Calculated properties

r2SCAN+rVV10 predicts that the (01-15) surface plane of CuPt-ordered InGaP2 [R3m] (remark: may be polar) has a surface energy of 1.14 J/m2.